[PBEsol on HSE06 geometries] wurtzite gallium mononitride, Pt in an interstitial position (Ptᵢ), charge +1, spin 1/2, about C1 symmetry, nucleus: Ga with 4 N at 1.89 to 2.10 Å and 1 Pt at 2.45 Å, 2.45 Å from the atom with the most spin (remark: the isotropic part lacks core polarization): A_iso(⁶⁹Ga) = -55.0 MHz, ⁶⁹Ga anisotropic hyperfine parameter b (A∥ = a + 2b) = 2.56 MHz
[DD-PBE0 on HSE06 geometries] monoclinic gallium sesquioxide, N–Zn defect pair (NO–ZnGa), charge +2, spin 1, on the Ga site with 4 O at a mean 1.84 Å and the O site with 3 Ga at a mean 1.91 Å, about C1 symmetry, nucleus: Ga with 5 O at 1.89 to 2.04 Å, 2.44 Å from the atom with the most spin (remark: the ground state is unsure; the isotropic part lacks core polarization): A_iso(⁶⁹Ga) = -14.3 MHz, ⁶⁹Ga anisotropic hyperfine parameter b (A∥ = a + 2b) = 3.77 MHz
[DD-PBE0 on HSE06 geometries] zinc-blende GaP (F-43m), N on P's site next to interstitial H, charge 0, spin 1/2, about C3v symmetry, nucleus: Ga with 1 H at 2.12 Å and 3 P at 2.33 Å, with the most spin (remark: the isotropic part lacks core polarization): A_iso(⁶⁹Ga) = 1008 MHz, ⁶⁹Ga anisotropic hyperfine parameter b (A∥ = a + 2b) = 104 MHz
[HSE06] cubic gallium monoarsenide, Pt in an interstitial position (Ptᵢ), charge +1, spin 1/2, about C1 symmetry, nucleus: Ga with 3 As at 2.40 to 2.57 Å and 1 Pt at 2.43 Å, 3.0 Å from the atom with the most spin (remark: the isotropic part lacks core polarization): A_iso(⁶⁹Ga) = 45.9 MHz, ⁶⁹Ga anisotropic hyperfine parameter b (A∥ = a + 2b) = 6.36 MHz